Simulation summary

Crystal & Space group & Method & Remark & Result \\
\hline
γ-orthorhombic boron & - & a photodiode's simulation (drift-diffusion, with HSE06's gap and AMSET on r2SCAN's bands) & - & bandwidth-efficiency product 0.00 GHz; quantum efficiency η at λ = 580 nm 0.00 % \\
MgGa2GeN4 & I-4 & r2SCAN & - & formation energy -0.65 eV per atom \\
triclinic Li$_{3}$V$_{4}$O$_{12}$ & P1, #1 & r2SCAN, with HSE06's ε∞ & - & static dielectric constant 31.9 \\
monoclinic Ca$_{2}$Ti$_{3}$O$_{8}$ & C2/m, #12 & Boltzmann equation in r2SCAN & - & off-diagonal share of the lattice thermal conductivity at 300 K from r2SCAN Boltzmann transport 25.93 %; κ$_{L}$ anisotropy (max/min) at 300 K from the r²SCAN phonon BTE 1.20; lattice thermal conductivity along the least conductive direction at 300 K (BTE, r2SCAN) 2.77 W/m-K; mode-averaged phonon linewidth normalized by frequency at 300 K with the r2SCAN meta-GGA 7.1 %; orientation-averaged phonon thermal conductivity at 300 K from r²SCAN Boltzmann transport calculations 3.06 W/m-K \\
hexagonal perovskite Ba$_{5}$Nb$_{4}$O$_{15}$ & - & r2SCANh & without LO-TO splitting & ω$_{max}$(Γ) 866 cm^-1 \\
ilmenite-type cadmium metagermanate & - & HSE06 & - & lattice thermal conductivity along the most conductive direction at 300 K from the Boltzmann transport equation with HSE06 9.12 W/m-K \\
monoclinic Sn$_{5}$Te$_{6}$ & C2/m, #12 & Ziman's formula (on r2SCAN's electron-phonon coupling, with PBEsol's spin-orbit correction) & - & (1/ρ)(dρ/dT) of the phonon-limited resistivity at 300 K in r2SCAN with any SOC correction 0.340 % per K \\
orthorhombic Ti$_{4}$GaC$_{2}$ & Cmcm, #63 & r2SCAN & - & bulk modulus 179 GPa \\